Computed values

1. La3ScO6 [Amm2], (010) face, 18.7 Å thick film: optPBE-vdW (remark: doubtful: it includes the strain energy of another functional's geometry) surface energy 1.57 J/m2
2. ThCr2Si2-type SmCo2Si2, (101) face, 3.6 Å thick film: PBEsol surface energy 2.15 J/m2
3. ruthenium monoboride [P63/mmc], (10-10) face, 4.9 Å thick film: r2SCAN+SOC (remark: doubtful: it includes the strain energy of another functional's geometry) surface energy 2.34 J/m2
4. Zr2Ni2Ag [P4/mbm], (100) face, 10.5 Å thick film: LDA (remark: doubtful: it includes the strain energy of another functional's geometry) surface energy 2.24 J/m2
5. SrCaZnAs2 [Cmc21], (010) surface, 8.2 Å film: r2SCAN+D4 surface energy 0.91 J/m2
6. NiCuAl3 [R3m], (11-20) face, 8.3 Å thick film: HISS (remark: doubtful: it includes the strain energy of another functional's geometry) surface energy 1.46 J/m2
7. Sn3BiTe4 [R-3m], (10-10) face, 6.6 Å thick film: PBEsol surface energy 0.35 J/m2
8. Fe2Al [I4/mmm], (100) face, 7.2 Å thick film: rMS-RPBEl (remark: doubtful: it includes the strain energy of another functional's geometry) surface energy 2.16 J/m2
9. KLi2AsBr6 [R-3], (11-20) surface, 6.7 Å film: PET-OMAD-S (machine-learned potential) surface energy 0.11 J/m2
10. YSc4Hf [Amm2], (110) face, 8.3 Å thick film: SCAN+rVV10 (remark: doubtful: it includes the strain energy of another functional's geometry) surface energy 1.55 J/m2
11. MgZr3 [Pmmn], (001) face, 11.0 Å thick film: HSE06 (remark: doubtful: it includes the strain energy of another functional's geometry) surface energy 1.41 J/m2
12. RuCoNiAl [I-4m2], (100) face, 7.2 Å thick film: MACE-MPA-0 (machine-learned potential) surface energy 2.30 J/m2
13. HfMoAs [P-62m], (10-10) face, 6.1 Å thick film: WC (remark: doubtful: it includes the strain energy of another functional's geometry) surface energy 2.26 J/m2
14. Mg2LaZn4 [I4/mmm], (100) surface, 10.4 Å film: BEEF-vdW (remark: doubtful: it includes the strain energy of another functional's geometry) surface energy 0.94 J/m2
15. TiMo2 [P-3m1], (10-11) face, 8.9 Å thick film: EAM (force field) surface energy 2.39 J/m2
16. ZrInSn [Cmcm], (001) face, 10.4 Å thick film: LDA (remark: doubtful: it includes the strain energy of another functional's geometry) surface energy 1.37 J/m2